Computed values

We ran PET-OMAD-S (machine-learned potential) on Pb$_6$SnSTe$_6$ (R3m, no. 160) and found that its single-crystal elastic constant C44 is 41.69 GPa, its Poisson's ratio (Hill) is 0.286, its longitudinal wave speed c$_L$ in a polycrystal is 2.944 km/s, its v$_t$ (polycrystal) is 1.612 km/s and its elastic-constant Debye temperature T$_D$ is 168.7 K.
We ran DFT-r2SCAN on FeIr6Cu (P4/mmm) (-1.2% uniaxial strain along [110]) and found that its mean density of states in a window of roughly ±0.2 eV centred on E$_F$ is 1.008 states/eV per atom, its spin polarization around the Fermi energy is 0.93 %, its maximum local spin moment is 3.215 Bohr magnetons, its strain energy E$_s$ is 2.463 meV atom⁻¹ and its uniaxial stress σ (positive in tension) is -4.790 GPa.
We ran PET-OMat-S (machine-learned potential) on RhCu$_5$ (Cmmm, no. 65) and found that its frequency of the lowest Γ-point optical mode (negative values denote imaginary frequencies) is 136.2 cm⁻¹.
We ran PBEsol+DMFT on RuSn$_2$ (I4/mcm, no. 140) and found that its maximum long-time d-shell magnetic moment in the paramagnetic phase is 0.119 Bohr magnetons, its largest equal-time local magnetic moment of any d shell is 1.454 Bohr magnetons and its quasiparticle mass enhancement 1/Z is 1.136.